Calculated properties

crystal; method; Pt–Br internuclear separation for the new bond in the first-listed product [Å]; MBO(Pt–Br) for the new bond in the first product; charge on Pt in the first product from Hirshfeld population analysis [e]; H-C bond length in the second product (bond formed by the reaction) [Å]; second-product Mayer bond order for the newly created H–C bond
protonolysis reaction Pt(CH3)2(CO)2(g) + HBr(g) → Pt(CH3)Br(CO)2(g) + CH4(g); ωB97X-D3(BJ); 2.43; 0.76; 0.28; 1.10; 1.00